{"formula": "3C-carborundum", "sg": "#216", "case": "Cd_Si, charge -2, no free-carrier scattering, 1e20 defects/cm³", "xc": "r2SCAN + T-matrix and Boltzmann transport", "remark": "this method missed its lab check on dopants that give free carriers; the defect's scattering is probably a little low", "defect contribution to the mean phonon scattering rate at 2 THz [ns⁻¹]": 1.2, "defect contribution to the mean phonon scattering rate at 3 THz [ns⁻¹]": 19, "defect contribution to the mean phonon scattering rate at 4 THz [ns⁻¹]": 680, "defect contribution to the mean phonon scattering rate at 6 THz [ns⁻¹]": 66, "defect contribution to the mean phonon scattering rate at 8 THz [ns⁻¹]": 68, "defect contribution to the mean phonon scattering rate at 12 THz [ns⁻¹]": 90}
{"formula": "hydroxylated m-HfO2(-111) (2.3 terminal OH nm⁻², 2.3 bridging OH nm⁻²)", "case": "reaction O-H* + O-Hf(MeCp)2(OMe)* → (O)2Hf(MeCp)2* + MeOH (later ligand exchange; following O-H* + Hf(MeCp)2Me(OMe) → O-Hf(MeCp)2(OMe)* + CH4; the grafted Hf is bonded to one O of the surface), 1.31 nm² cell", "xc": "rev-vdW-DF2//r2SCAN+rVV10", "remark": "r2SCAN+rVV10 missed its lab check on barriers; other bonds change too", "activation energy [eV]": 1.30, "backward barrier from the adsorbed products [eV]": 0.01, "overall barrier height, largest energy difference between any state and a later, higher one, counting desorption [eV]": 1.80}